Within DFT-PBEsol, Hg5S3SnTe3 (Cm) is found to have a Hg-site bond distance averaged over the first neighbor shell of 2.890 Å. PbHgTe2 (lead mercury telluride) (C2/m) was studied in DFT (r2SCAN), where its Hg-site bond distance averaged over the first neighbor shell equals 3.020 Å.